First-principles data

Calculations on the V_Sb^{0} defect in InSb2Se3 (C2/m, No. 12) (in the antimony-rich limit) with r²SCAN+rVV10 yield an E_f of 0.22 eV.